Simulation summary

formula; space group; case; experimental value; theory; remark; result
tetragonal ordered Ba₀.₇₅Ca₀.₂₅Se; P4/mmm; -; -; TASK; -; hole mass (harmonic mean over directions) 0.636 m_e
tetragonal zirconium oxysulfide; -; -; -; TASK; -; calculated band gap 1.57 eV
rhombohedral PbBi₂S₄; R3̄m; -; PbBi2S4 (galenobismutite, Pnma): bulk modulus 51 GPa (single crystal, third-order Birch-Murnaghan fit to 20.9 GPa, X-ray diffraction under pressure); rVV10; -; bulk modulus 41 GPa
tetragonal LiHf₂Ti; P4/mmm; -; -; HISS; without LO-TO splitting; top optical phonon 385 cm-1
SrPt3Al2; P6/mmm; -; -; mBEEF; -; energy of formation -1.18 eV/atom
orthorhombic Ga₃NP₂; Imm2; under biaxial strain of -0.8% in the (001) plane; -; B1WC; -; calculated smallest direct gap 1.212 eV
MgIn2GeN4; I-42m; -; -; r2SCAN; -; volume 13.6 Å³/atom
cubic TiFeCoGa; F4̄3m; keeping the TiFeCoAl lattice; -; TPSS; -; net moment 0.00 μB/atom
tetragonal Mg₂HfIn; P4/mmm; -; -; SOGGA11; without LO-TO splitting; top optical phonon 247 cm-1
trigonal tribarium diantimonide; P3̄m1; -; -; rev-vdW-DF2; -; lowest optical phonon at the zone centre (negative if imaginary) 59.26 cm⁻¹
tetragonal BaAg₂S₂; I4₁/amd; -; -; r2SCAN; -; "lowest optical phonon at the zone centre (negative if imaginary) 21.08 cm⁻¹; mean electronic relative permittivity 5.370; long-wavelength refractive index (mean over directions) 2.317; birefringence (extraordinary less ordinary index) 0.031"
Ag3BiS4; I-42m; -; -; PET-MAD-S 1.6 (machine-learned potential); -; energy of formation -0.10 eV/atom
tetragonal AuCuGa₂Se₄; I4̄; -; -; PBEsol; -; lowest optical phonon at the zone centre (negative if imaginary) 25.28 cm⁻¹
rhombohedral ordered Zn₀.₂Cd₀.₈S₀.₄Se₀.₆; R3m; -; -; PBEsol; -; volume 25.6 Å³/atom
YN2; C2/c; on the lattice of LaN2; -; r2SCAN; -; "mean distance to the nearest neighbour 1.638 Å; mean distance from the Y site to its 10 nearest neighbours 2.722 Å"
cassiterite (tin dioxide); -; under biaxial strain of +1.5% in the (100) plane; -; r2SCAN; -; lowest optical phonon at the zone centre (negative if imaginary) 129.6 cm⁻¹